| formula | case | method | remark | ΔE‡ (from the adsorbed state) [eV] |
|---|---|---|---|---|
| bare TiN(100) | reaction CCTBA → Co2(CO)5(C6H10)* + CO* (CCTBA = dicobalt hexacarbonyl tert-butylacetylene) at a full inhibitor layer of butanethiol (bound by BuSH → C4H9S* + ½ H2; 5.6 per nm²), less one molecule per cell,, 1.78 nm² cell | optB88-vdW//r²SCAN+rVV10 | not checked against measurements; from a constrained structure, not a true saddle; its electronic state is in doubt; the reference layer relaxed to a lower form | 4.90 |